First-principles data

F interstitial in amorphous In2O3 by HSE06 (relaxed in HSE06) (remark: a learned potential made the glass; not checked against measurements; a lower hop is often missed; one hop doesn't show how mobile it is) → standard deviation over sites of the lowest single-hop barrier for F migration, charge -1 0.38 eV
interstitial H in amorphous In-Ga-Sn-Zn oxide (In:Ga:Sn:Zn = 2:1:1:2) by HSE (remark: a learned potential made the glass; not checked against measurements; only 9 of 18 sites gave a value; in r2SCAN it would probably ionise first at some sites; a larger cell would probably lower r2SCAN's barrier at most sites) → standard deviation among sites of the lowest single-hop barrier for hydrogen hopping from a metal to a hydroxyl, charge state -1 0.37 eV